Computed values

| crystal | case | theory | remark | result |
|---|---|---|---|---|
| one HF molecule on free-standing graphene with a four-atom hole (one C and its three neighbours) | - | r2SCAN+rVV10 | r2SCAN+rVV10 missed its lab check on the few such cases measured | permeation TS energy (gas-phase reference) 1.83 eV; physisorption energy (negative if bound) -0.216 eV |
| He/1H-MoSe2 (one He atom, pristine free-standing monolayer) | - | r2SCAN+rVV10 | r2SCAN+rVV10 missed its lab check on the few such cases measured | permeation TS energy (gas-phase reference) 4.59 eV; physisorption energy (negative if bound) -0.009 eV; energy in the potential well inside the pore with respect to the isolated gas species 4.27 eV; through-plane migration barrier (physisorbed state → TS) 4.60 eV; barrier Eb from the well in the pore to the highest-energy point of the transit 0.33 eV |
| one Cl2 molecule on free-standing monolayer h-BN with a pyrene-shaped 16-atom pore (four fused rings) whose 10 edge atoms are each terminated by one H | the relaxed defect's two sides differ, and one is called the upper | RPBE-D3(0) on r2SCAN+rVV10 geometries | r2SCAN+rVV10 missed its lab check on the few such cases measured; bonds of the sheet break open; the molecule pulls one of the sheet's atoms from its place; HCl comes free of the sheet; one such state, which may not be the lowest | energy relative to the free gas (dissociated) -2.50 eV |
| single neon atom on a suspended graphene membrane with one carbon atom missing | - | RPBE-D3(0) on r2SCAN+rVV10 geometries | r2SCAN+rVV10 missed its lab check on the few such cases measured; a lower path may be missing; partly strain, at r2SCAN+rVV10's lattice constant | permeation TS energy (gas-phase reference) 6.80 eV; through-plane migration barrier (physisorbed state → TS) 6.83 eV |
| one Ne atom on free-standing monolayer 1H-MoSe2 with one Se vacancy in the upper face | - | HSE06-D3(BJ) on r2SCAN+rVV10 geometries | r2SCAN+rVV10 missed its lab check on the few such cases measured; bonds of the sheet break open; new bonds form within the sheet; partly strain, at r2SCAN+rVV10's lattice constant | permeation TS energy (gas-phase reference) 5.88 eV; sieving barrier relative to the upper-side physisorption well 5.94 eV; barrier Eb from the well in the pore to the highest-energy point of the transit 4.04 eV |
| one H2 molecule on free-standing monolayer 1H-MoSe2 with a vacancy of one Mo and three of its Se neighbours (cut from the upper face) | - | RPBE-D3(0) on r2SCAN+rVV10 geometries | r2SCAN+rVV10 missed its lab check on the few such cases measured; the defect has reconstructed, with an atom moved to another site; one such state, which may not be the lowest | dissociative adsorption energy E_ads,diss, referenced to the gas-phase molecule -0.265 eV |
| one H2 molecule on free-standing monolayer 1H-MoTe2 with one Te vacancy in the upper face | - | r2SCAN+rVV10 | r2SCAN+rVV10 missed its lab check on the few such cases measured; one such state, which may not be the lowest | dissociative adsorption energy E_ads,diss, referenced to the gas-phase molecule -0.86 eV |